{"formula": "P6222 NbSi2(0001) on P63/mmc MoTe2(0001)", "xc": "r2SCAN+rVV10 with HSE06 band edges", "remark": "this method failed a lab check: a barrier's change between two metals on one substrate", "electron barrier [eV]": 0.25, "hole barrier [eV]": 0.96}
{"formula": "LaZn4/AlGaN2(000-1) interface", "xc": "r2SCAN with HSE06 band edges", "remark": "this method failed its lab check", "electron barrier [eV]": 2.16, "hole barrier [eV]": 2.02}
{"formula": "Ni(111) on top of sinoite-type Si2N2O(110)", "xc": "r2SCAN+rVV10 with HSE06 band edges", "electron barrier [eV]": 4.23}
{"formula": "orthorhombic Cr3C2(100)/rhombohedral InSe(0001) Schottky contact", "xc": "r2SCAN+rVV10 with HSE06 band edges", "remark": "this method failed a lab check: a barrier's change between two metals on one substrate", "electron barrier [eV]": 0.52, "hole barrier [eV]": 0.60}
{"formula": "amorphous Y0.8Pr0.2O1.5/monolayer MoS2", "xc": "r2SCAN with hybrid band edges", "remark": "a learned potential made the glass; this method failed its lab check; 4f levels left out", "electron barrier [eV]": 3.466, "hole barrier [eV]": -0.124}
{"formula": "La2Sn5 on CdTe(110)", "xc": "r2SCAN with HSE06 band edges", "remark": "this method failed its lab check", "electron barrier [eV]": -0.19, "hole barrier [eV]": 1.43}
{"formula": "MoRh3/AlN(000-1) interface", "xc": "r2SCAN with HSE06 band edges", "remark": "this method failed its lab check", "electron barrier [eV]": 2.34, "hole barrier [eV]": 3.27}
{"formula": "WC-type ZrTe(11-20)/triclinic Bi4O7(010) Schottky contact", "xc": "r2SCAN+rVV10 with HSE06 band edges", "remark": "this method failed a lab check: a barrier's change between two metals on one substrate", "electron barrier [eV]": 0.18, "hole barrier [eV]": 1.91}
{"formula": "Sr on InAs(001)", "xc": "r2SCAN with HSE06 band edges", "remark": "this method failed a lab check: a barrier's change between two contacts on one III–V crystal; this method failed a lab check: a barrier's change between two nitrides or other such compounds on Si or Ge", "electron barrier [eV]": -0.89, "hole barrier [eV]": 1.14}
{"formula": "amorphous Ta0.9La0.1O2.4/GaSb", "xc": "r2SCAN with hybrid band edges", "remark": "a learned potential made the glass; this method failed its lab check", "electron barrier [eV]": 1.323, "hole barrier [eV]": 3.733}
{"formula": "α-FeSi2 on SiGe(001)", "xc": "r2SCAN with HSE06 band edges", "electron barrier [eV]": 0.78, "hole barrier [eV]": 0.26}
{"formula": "hexagonal TaB2(0001)/tetragonal BaSrTi2O6(100) [perovskite (110)] Schottky contact", "xc": "r2SCAN+rVV10 with HSE06 band edges", "remark": "this method failed a lab check: a barrier's change between two metals on one substrate", "electron barrier [eV]": 0.08, "hole barrier [eV]": 3.22}
{"formula": "cubic RuAl(110)/B3 AlSb(110) Schottky contact", "xc": "r2SCAN+rVV10 with HSE06 band edges", "remark": "this method failed a lab check: a barrier's change between two metals on one substrate", "electron barrier [eV]": 0.90, "hole barrier [eV]": 0.66}
{"formula": "orthorhombic BaPd(010)/orthorhombic InI(001) Schottky contact", "xc": "r2SCAN+rVV10 with HSE06 band edges", "remark": "this method failed a lab check: a barrier's change between two metals on one substrate", "electron barrier [eV]": 0.43, "hole barrier [eV]": 0.99}
{"formula": "Ti(11-20)/monolayer phosphorene contact", "xc": "r2SCAN+rVV10 with HSE06 band edges", "remark": "the sheet didn't stay whole; this method failed a lab check: a barrier's change between two contacts, against spectra", "electron barrier [eV]": 1.404, "hole barrier [eV]": 0.113}
{"formula": "hexagonal NbN(10-10)/tetragonal CaO2(001) Schottky contact", "xc": "r2SCAN+rVV10 with HSE06 band edges", "remark": "this method failed a lab check: a barrier's change between two metals on one substrate", "electron barrier [eV]": 3.91, "hole barrier [eV]": 1.20}
{"formula": "I4/mmm WSi2(001) on Pmn21 Cu2MgSiS4(110)", "xc": "r2SCAN+rVV10 with HSE06 band edges", "remark": "this method failed a lab check: a barrier's change between two metals on one substrate", "electron barrier [eV]": 1.34, "hole barrier [eV]": 1.77}
{"formula": "Pm-3m FeRh(100) on Fmmm Rb2P3(111)", "xc": "r2SCAN+rVV10 with HSE06 band edges", "remark": "this method failed a lab check: a barrier's change between two metals on one substrate", "electron barrier [eV]": 0.49, "hole barrier [eV]": 0.87}
{"formula": "amorphous Ga0.9B0.1O1.5 on 4H-SiC", "xc": "r2SCAN with hybrid band edges", "remark": "a learned potential made the glass; this method failed a lab check: barrier for electrons", "electron barrier [eV]": -0.779}
{"formula": "Ag/β-Ga2O3(001) interface", "xc": "r2SCAN with HSE06 band edges", "remark": "this method failed its lab check", "electron barrier [eV]": 1.18, "hole barrier [eV]": 3.01}
{"formula": "HfZn2 on CdS(000-1)", "xc": "r2SCAN with HSE06 band edges", "remark": "this method failed its lab check", "electron barrier [eV]": 0.44, "hole barrier [eV]": 1.72}
{"formula": "Bi(0001) on top of SiO2(0001) (quartz type)", "xc": "r2SCAN+rVV10 with HSE06 band edges", "electron barrier [eV]": 1.86}
{"formula": "IrGa/α-Ga2O3(0001) interface", "xc": "r2SCAN with HSE06 band edges", "remark": "this method failed its lab check", "electron barrier [eV]": 1.50, "hole barrier [eV]": 3.12}
{"formula": "CsCl-type HoRh(100)/cubic LaAlO3(100) Schottky contact", "xc": "r2SCAN+rVV10 with HSE06 band edges", "remark": "this method failed a lab check: a barrier's change between two metals on one substrate; 4f levels left out", "electron barrier [eV]": 1.25, "hole barrier [eV]": 3.62}
{"formula": "amorphous Be0.6Ta0.4O1.6 on GaN", "xc": "r2SCAN with hybrid band edges", "remark": "a learned potential made the glass; this method failed a lab check: barrier for electrons", "electron barrier [eV]": 1.809}
{"formula": "WRh3/AlGaAs2(001) interface", "xc": "r2SCAN with HSE06 band edges", "remark": "this method failed its lab check", "electron barrier [eV]": 0.98, "hole barrier [eV]": 0.76}
{"formula": "Ga in place of Ge or Si at the interface of C49-TiSi2(010) on Si0.5Ge0.5(001)", "case": "1.62×10¹⁴ per cm²", "xc": "HSE06", "remark": "a nearly equal site gives another shift; an idealized interface; the same calculation in r2SCAN failed its lab check", "electron barrier [eV]": 0.80, "hole barrier [eV]": 0.13}
{"formula": "TiZn2/InGaAs2(110) interface", "xc": "r2SCAN with HSE06 band edges", "remark": "this method failed its lab check", "electron barrier [eV]": -0.30, "hole barrier [eV]": 0.82}
{"formula": "CsCl-type YAg(110)/cubic SnF3(110) Schottky contact", "xc": "r2SCAN+rVV10 with HSE06 band edges", "remark": "this method failed a lab check: a barrier's change between two metals on one substrate", "electron barrier [eV]": 1.36, "hole barrier [eV]": 2.61}
{"formula": "Co(0001) on top of orthorhombic perovskite-type YAlO3(100)", "xc": "r2SCAN+rVV10 with HSE06 band edges", "electron barrier [eV]": 3.21}
{"formula": "Gd5Si3/α-Ga2O3(0001) interface", "xc": "r2SCAN with HSE06 band edges", "remark": "this method failed its lab check; 4f levels left out", "electron barrier [eV]": -0.35, "hole barrier [eV]": 4.97}
{"formula": "tetragonal Sn(110)/wurtzite-kesterite Ag2ZnSiS4(010) Schottky contact", "xc": "r2SCAN+rVV10 with HSE06 band edges", "remark": "this method failed a lab check: a barrier's change between two metals on one substrate", "electron barrier [eV]": 1.43, "hole barrier [eV]": 1.55}